Simulation summary

1. C28H46Ni (space group #2): r²SCAN+rVV10 shifted to the HSE06 gap direct absorption edge (α = 1 μm⁻¹) 4.41 eV, calculated onset energy in excess of the band gap Eg 1.33 eV, direct absorption edge (α = 10 μm⁻¹) 4.46 eV, direct absorption coefficient at 589 nm 0.00 per μm, ideal solar cell efficiency for a 0.5 μm thick absorber with direct absorption only 0.0 %